Fe₅Ga₂Si [I4/mmm, #139], +1.5% (001) biaxial strain, out-of-plane dimension fixed by GGA-PBEsol => density of states N(E) averaged over approximately E_F ± 0.2 eV 0.772 states/eV per atom, spin polarization near the Fermi level 49.14 %, largest atomic spin magnetic moment 2.172 μB, MAE (positive for easy axis) 0.040 meV per atom, uniaxial magnetocrystalline anisotropy constant K_u (positive for easy axis) 0.576 MJ/m³, atomic orbital magnetic moment (most magnetic element) 0.001 μB
PbAl2ZrO6 [R32] by HSE => calculated energy band gap 3.31 eV